| Formula | System | Functional | Remark | Result |
|---|---|---|---|---|
| SiMe3(NMe2) adsorbed on amorphous SiO2 with 4.1 F per nm² | intact molecule, surface coverage 0.69 nm^-2 | rev-vdW-DF2//r2SCAN+rVV10 | not checked against measurements; one small patch, and a learned potential made the glass; the surface is metastable, as it has a lower form | ΔE_ads (negative means binding) -0.58 eV |
| 1,2,4-triazole adsorbed on hydroxylated monoclinic HfO2(-111), with 2.3 terminal OH and 2.3 bridging OH per nm² | intact molecule, surface coverage 0.76 nm^-2 | rev-vdW-DF2//r2SCAN+rVV10 | not checked against measurements | ΔE_ads (negative means binding) -1.48 eV |
| SiMe3(NHSiMe3) adsorbed on bare monoclinic ZrO2(-111) | intact molecule, surface coverage 0.75 nm^-2 | rev-vdW-DF2//r2SCAN+rVV10 | not checked against measurements; at best metastable, as a reacted form is lower in r2SCAN+rVV10 | ΔE_ads (negative means binding) -1.10 eV |
| SiH2(NEt2)2 adsorbed on Si(111), with one CH3 on each top Si atom | intact molecule, surface coverage 0.65 nm^-2 | RPBE-D3//r2SCAN+rVV10 | not checked against measurements | ΔE_ads (negative means binding) -0.53 eV |
| SiMeCl3 adsorbed on bare cubic TaN(100), distorted | intact molecule, surface coverage 0.65 nm^-2 | r2SCAN+rVV10 | this method missed its lab check; the thin slab distorts; the surface is metastable, as it has a lower form; at best metastable, as a reacted form is lower in r2SCAN+rVV10 | ΔE_ads (negative means binding) -2.79 eV |
| SiH3N(C(CH3)(NCH(CH3)2))(CH(CH3)2) adsorbed on Ni-terminated δ-Ni2Si(100) (axes b < a < c) | - | r2SCAN+rVV10//rev-vdW-DF2 | the same calculation in rev-vdW-DF2 missed its lab check | binding energy to the surface (negative if bound) -3.19 eV; E_form using CH₄, NH₃, SiH₄ and H₂ gases as references 4.21 eV |
| SiH(NMe2)3 adsorbed on bare β-Ga2O3(010) | coverage 0.73 per nm², intact | ωB97M-V//r2SCAN+rVV10 | not checked against measurements; the surface is metastable, as it has a lower form; at best metastable, as a reacted form is lower in r2SCAN+rVV10 | ΔE_ads (negative means binding) -3.44 eV |
| Ta(NtBu)(NEt2)3 adsorbed on bare Ge(100), with buckled dimers (p(2×2)) | intact molecule, surface coverage 0.39 nm^-2 | HSE06-D3//r2SCAN+rVV10 | the same calculation in r2SCAN+rVV10 missed its lab check | ΔE_ads (negative means binding) -2.12 eV |
| Al(iPr-amd)(C2H5)2 adsorbed on Al-terminated θ-CuAl2(001) | iPr-amd: N,N'-diisopropylacetamidinate | optB88-vdW//rev-vdW-DF2 | the same calculation in rev-vdW-DF2 missed its lab check | binding energy to the surface (negative if bound) -1.19 eV; reaction energy to form it from solid aluminum and gaseous CH₄, NH₃ and H₂ 6.67 eV |
| atomic F adsorbed on hydroxylated α-Al2O3(0001), with 15.3 bridging OH per nm² | coverage of 0.73 nm⁻² | RPBE-D3//r2SCAN+rVV10 | not checked against measurements; at best metastable, as a reacted form is lower in r2SCAN+rVV10 | ΔE_ads (negative means binding) -1.48 eV; Ead referenced to 0.5 F₂ -0.50 eV |
| MoOCl4 adsorbed on Mo/Si-terminated tetragonal MoSi2(110) | - | r2SCAN+rVV10//rev-vdW-DF2 | the same calculation in rev-vdW-DF2 missed its lab check | binding energy to the surface (negative if bound) -5.16 eV; reaction energy to form it from solid molybdenum and gaseous HCl, H₂O and H₂ -5.85 eV |
| C2H4 adsorbed on β-Si3N4(0001) with 6.0 OH and 6.0 NH per nm² | coverage 0.67 per nm², intact | r2SCAN+rVV10 | not checked against measurements; the surface is metastable, as it has a lower form | ΔE_ads (negative means binding) -0.29 eV |
| Zr(NMe2)4 adsorbed on hydroxylated bixbyite Y2O3(111), with 3.1 bridging OH per nm² | intact molecule, surface coverage 0.52 nm^-2 | ωB97M-V//r2SCAN+rVV10 | not checked against measurements | ΔE_ads (negative means binding) -2.70 eV |
| H₂S adsorbed on the Ru(0001)(2×2)-O surface with O in hcp hollows at 1/4 ML | intact molecule, surface coverage 0.99 nm^-2 | RPA@PBEsol//r2SCAN+rVV10 | not checked against measurements | ΔE_ads (negative means binding) -1.16 eV |
| trisilylamine adsorbed on hydroxylated anatase TiO2(001), with 4.7 terminal OH per nm² | intact molecule, surface coverage 0.78 nm^-2 | RPBE-D3//r2SCAN+rVV10 | not checked against measurements; the real surface's reconstruction is left out | ΔE_ads (negative means binding) -0.35 eV |
| NH₃ on the clean Ti-terminated TiN(111) surface | intact molecule, surface coverage 1.08 nm^-2 | r2SCAN+rVV10 | this method missed its lab check; the slab's magnetism is unchecked; the slab's magnetism is probably much exaggerated | ΔE_ads (negative means binding) -1.20 eV |